crystal; symmetry; system; functional; electronic density of states near the Fermi level (within about 0.4 eV) [states/eV per atom]
Al₃Co₂Nb; No. 123; neutral aluminum vacancy defect (4-fold site), supercell of 24 atoms; PBEsol; 0.515